compound; symmetry; case; theory; remark; result; experimental value
ordered In0.5Al0.5N(010) surface; Pmc21; 11.5 Å thick; DFT (PBEsol); -; electron affinity 4.23 eV; -
YSc2N3; P-3m1; C_N (next to 3 Sc and 3 Y), sublattice concentration 1/12; DFT (PBEsol); -; "cell parameter a 3.265 Å; lattice constant c 8.006 Å; mean dopant-site bond length (CN = 6) 2.346 Å; relative change in volume per atom 0.935 %"; -
MgZnRh4O8; F-43m; -; DFT (PBEsol); -; cell parameter a 8.519 Å; -
TiTa2W3; P2/m; -; EAM (force field); -; "Voigt–Reuss–Hill shear modulus 98.15 GPa; Young's modulus (Voigt–Reuss–Hill average) 256.4 GPa; isotropic Poisson ratio (VRH) 0.306; polycrystalline P-wave velocity 4.702 km s⁻¹; speed of sound (shear waves, polycrystal) 2.486 km s⁻¹; θ_D from elastic constants 323.4 K"; -
RbLaSn2O6; P4/mmm; -; HSE06 hybrid DFT; -; calculated band gap E_g 2.45 eV; -
ordered In0.6Al0.4N; R3m; Sn_In (site 2 of 3), sublattice concentration 1/12; DFT (PBE); -; "cell parameter a 3.381 Å; lattice constant c 42.00 Å; mean dopant-site bond length (CN = 4) 2.098 Å; relative change in volume per atom 0.393 %"; -
Sc2InGa3Al6P12; P1; -; GFN1-xTB (tight binding); -; "Voigt–Reuss–Hill shear modulus 27.47 GPa; Young's modulus (Voigt–Reuss–Hill average) 72.86 GPa; Γ-point frequency of the computational cell's topmost phonon branch 452.2 cm-1; alloy formation enthalpy from the Pm parent compounds InGaAl2P4 and ScGaAl2P4 -70.82 meV/atom"; -
Sn3SeTe2; P-3m1; Te_i (q = 0), simulation box of 24 atoms; DFT (PBEsol); -; maximum host-atom displacement 0.812 Å; -
L10 NiPd; -; -; PET-OMat-S (machine-learned potential); -; "Voigt–Reuss–Hill shear modulus 65.74 GPa; Young's modulus (Voigt–Reuss–Hill average) 175.3 GPa; C11 267.0 GPa; C12 106.7 GPa; C13 154.4 GPa; C33 211.2 GPa"; -
Co9S8; I4/mmm; Co_S (q = 0) (4-fold site), simulation box of 34 atoms; DFT (PBE); -; "DOS near E_F (about ±0.4 eV) 0.534 states/eV per atom; spin polarisation near the Fermi level 0.55 %; net spin magnetisation per cell 5.429 μB; maximum site-projected spin moment 2.036 μB"; -
Hf2CN; Pmmn; -; DFT-LDA; doubtful: it includes the strain energy of another functional's geometry; E_form -1.81 eV per atom; -
C54 TiSi2(010) surface; -; 4.1 Å thick; PW91; -; work function 4.47 eV; TiSi2 (Fddd): work function 3.95 eV
HfSiO4(010) surface; Cmmm; 6.5 Å thick; DFT (PBEsol); -; calculated lowest direct bandgap 1.993 eV; -
Al2Cu; P-3m1; B_Al, sublattice concentration 1/18; DFT (PBE); -; DOS near E_F (about ±0.4 eV) 0.282 states/eV per atom; -
AlCu; P4/mmm; (110) surface, 18.0 Å film; DFT (PBE); doubtful: it includes the strain energy of another functional's geometry; specific surface energy 0.95 J/m^2; -
AlGa3Sb3Bi; Pmm2; -; DFT (PBEsol); -; calculated band gap E_g 0.00 eV; -
HfMo2Nb2C5; Imm2; -; DFT (PBE); -; "crystallographic density D_x 9.211 g/cm3; avg. NN distance r_NN 2.215 Å; cell parameter a 3.144 Å; b 4.466 Å; lattice constant c 15.82 Å; mean separation ⟨d⟩ between molybdenum and its 6 closest neighbors 2.225 Å"; -
GaAlO3; R-3; (0001) surface, 4.4 Å film; DFT-LDA; -; valence band maximum below the vacuum level 6.31 eV; -
SnSiGe2O8; P-1; -; DFT (PBEsol); -; calculated band gap E_g 1.78 eV; -
Na2CdSn; P63/mmc; Cd_Sn (q = 0), 32-atom supercell, referenced to the pure elements; DFT (PBE); doubtful: it includes the strain energy of another functional's geometry; energy of formation 0.51 eV; -
CsTlClI(110) surface; P4mm; 3.4 Å thick; r2SCAN meta-GGA; -; valence band maximum below the vacuum level 5.12 eV; -
WMo6(110) surface; C2/m; 13.0 Å thick; DFT (PBE); -; DOS near E_F (about ±0.2 eV) 0.769 states/eV per atom; -
CrFeNiCu; P4mm; -; DFT (PBE); -; "DOS near E_F (about ±0.2 eV) 0.983 states/eV per atom; Fermi-surface average of v_F 2.644 10⁵ m/s; spin polarisation near the Fermi level -24.38 %; maximum site-projected spin moment 2.273 μB"; -
Ti2TaPd3SiGe2; Pm; -; DFT (PBE); doubtful: it includes the strain energy of another functional's geometry; alloy formation enthalpy from the Amm2 parent compounds Ti2TaPd3Ge3 and Ti2TaPd3Si3 -0.468 meV/atom; -
ordered HgSe0.2Te0.8(010) surface; Cm; 4.6 Å thick; DFT (PBEsol); -; "avg. NN distance r_NN 2.690 Å; film thickness (nucleus to nucleus) 2.995 Å; min. internuclear distance 2.582 Å"; -
SiC(100) surface; Ama2; 4.3 Å thick; AM05; -; DOS near E_F (about ±0.2 eV) 0.249 states/eV per atom; -
In2GaAlAs4; Pmm2; V_Al (q = 0), simulation box of 32 atoms; DFT (PBE); doubtful: the moment doesn't fit the electron count, so bands are partly filled on this k-mesh; "net spin magnetisation per cell 1.442 μB; maximum site-projected spin moment 0.079 μB"; -
berndtite (SnS2); P-3m1; sheet, 1L; PBE+D3(BJ); -; valence band maximum below the vacuum level 6.76 eV; SnS2 (P-3m1): ionisation energy 6.44 eV (single crystal, 300 K, slight surface contamination, possible band bending, XPS)
BAlN2(010) surface; Pmn21; 20.2 Å thick; HSE06@PBE; doubtful: the step to a band edge, which was taken from another method's bands, may not hold here; calculated band gap E_g 0.43 eV; -
ScIn5N6; R3; S_N (site 3 of 4), sublattice concentration 1/12; r2SCAN meta-GGA; -; "cell parameter a 6.242 Å; lattice constant c 17.29 Å; mean dopant-site bond length (CN = 4) 2.545 Å; relative change in volume per atom 4.905 %"; -
Ga3AlO6; Cm; -; DFT (PBEsol); -; "cell parameter a 12.18 Å; b 3.020 Å; lattice constant c 5.760 Å; crystallographic density D_x 5.356 g/cm3; avg. NN distance r_NN 1.834 Å; mean separation ⟨d⟩ between aluminum and its 4 closest neighbors 1.789 Å"; -
In2Ga2AlAs2P3; Cm; -; HSE06@PBE; -; calculated band gap E_g 1.64 eV; -